We ran r2SCAN on Hf4AsN4Te [P2/m] and found that its E_f is -1.58 eV per atom. We ran r²SCAN+rVV10 on tetragonal SnBe2SiP4 [No. 82] and found that its total magnetic moment per atom is 0.00 Bohr magnetons per atom. We ran r²SCAN+U on the (0001) trigonal Al2NiGeO6 surface [No. 164] (remark: may be polar) and found that its surface energy per unit area is 1.29 J m-2. We ran r2SCAN on cubic AlGd3O [No. 221] and found that its largest local moment is 7.02 Bohr magnetons, its saturation magnetisation μ_0M_s is 0.00 T, its spin polarization ratio at the Fermi energy (absolute value) is 0.00 % and its energy of the lowest non-ferromagnetic order relative to the ferromagnetic state is -17 meV per magnetic atom. When rhombohedral MgSrTe2 [No. 166] is calculated with r²SCAN+rVV10, the E_f is -1.48 eV per atom. We ran r2SCAN on triclinic Ti3Cu2O7 [No. 2] and found that its K0 is 147 GPa. When rhombohedral RhInCs2Te2Se2 [No. 166] is calculated with r2SCAN, the computed direct gap Eg^dir is 0.79 eV and the bandgap calculated with spin–orbit coupling (SOC) is 0.47 eV. We ran r2SCAN on tetragonal Co8Mn3BaGe3As2 [No. 123] and found that its γ (most stable face and termination) is 0.68 J m-2 and its work function Φ for the most stable facet and termination is 1.28 eV. When the (0 1 0) orthorhombic Al2DyLaO6 surface [No. 31] is calculated with r2SCAN (remark: 4f levels left out), the valence band maximum below the vacuum level is 6.02 eV. We ran r²SCAN+rVV10 on rhombohedral SnCdRhLi [No. 166] and found that its E_f is -0.40 eV per atom. When triclinic NbHf6GdO16 [No. 1] is calculated with r2SCAN, the calculated density is 9.31 g cm⁻³, the energy relative to the most stable decomposition products is 47 meV atom⁻¹ and the cohesive energy per atom is 7.58 eV per atom. We ran r²SCAN+U on CsTl(SO4)2 [P-3] (no spin) and found that its cell volume per atom is 16.4 Å³/atom. When the (01-12) rhombohedral PtNi surface [No. 166] is calculated with r2SCAN (remark: on (01−12), O next to Ni, H to Pt), the energy barrier for dissociating gaseous H2O on the surface (r²SCAN) is 0.35 eV, the r2SCAN activation energy for dissociation of adsorbed H2O is 0.90 eV, the energy of the H2O dissociation transition state with the r2SCAN functional is 0.35 eV and the final-state energy for H2O dissociation onto adjacent sites (r2SCAN) is -0.19 eV. We ran r²SCAN+D4 on rhombohedral As7P [No. 160] and found that its cell volume per atom is 21.6 Å³/atom. We ran r²SCAN, against HSE06's band edges on interstitial Cu in Y2W3O12 [P213] and found that its donor energy level below the bottom of the conduction band is 1.20 eV, its acceptor energy level EA measured from the top of the valence band is 5.25 eV and its depth of the deepest CTL from the closest band edge is 1.48 eV. When the (1 0 0) tetragonal MnLa2O4 surface [No. 138] is calculated with r2SCAN (remark: on (100), next to La, Mn and O), the final-state energy for H2 dissociation onto adjacent sites (r2SCAN) is -0.65 eV. When the (1 0 0) cubic SnNi4Sb12 surface [No. 204] (NM calculation) is calculated with r2SCAN, the surface energy per unit area is 0.41 J m-2. When In2P2Se3S5 [P21] (start: r²SCAN) is calculated with G0W0 from r²SCAN, the minimum direct G0W0 band gap (r2SCAN starting point) is 3.56 eV and the energy difference between the lowest direct and fundamental quasiparticle gaps (G₀W₀, r²SCAN starting point) is 0.17 eV. We ran r2SCAN on monoclinic Sn2Ba5O9 [No. 5] and found that its cell volume per atom is 17.1 Å³/atom. We ran r²SCAN+U on NaLiCa2Mn2V4(PO4)6 [C2/m] and found that its largest local moment is 4.16 Bohr magnetons, its saturation magnetisation μ_0M_s is 0.00 T and its energy of the lowest non-ferromagnetic order relative to the ferromagnetic state is -27 meV per magnetic atom. When orthorhombic Nb4Ca3CsO13 [No. 26] is calculated with r2SCAN, the cell volume per atom is 14.0 Å³/atom. When triclinic Ni9O14 [No. 2] is calculated with r²SCANh, the cell volume per atom is 9.1 Å³/atom. When cubic AlTiCu2 [No. 225] is calculated with r2SCAN, the total magnetic moment per atom is 0.00 Bohr magnetons per atom. When orthorhombic YF3 [Pnma] is calculated with r²SCAN+rVV10, the calculated density is 5.12 g cm⁻³, the energy relative to the most stable decomposition products is -1084 meV atom⁻¹ and the cohesive energy per atom is 6.29 eV per atom. Experiment gives it a density of 5.069 g/cm³ and a cohesive energy of 6.14 eV per atom (heats of formation).